4H-SiC (No. 186), B(Si)–Be(Si) complex, 4H phase, q = -1, Si lattice site with 4 Si–C distances of 1.89–1.90 Å by r²SCAN (remark: such values missed their lab check) => defect-induced change in the 2p binding energy of one silicon atom 3.9 Å from the center of the defect (initial-state model, relative to the perfect crystal) -0.51 eV, defect-induced change in the 2p binding energy of one silicon atom 4.4 Å from the center of the defect (initial-state model, relative to the perfect crystal) -0.44 eV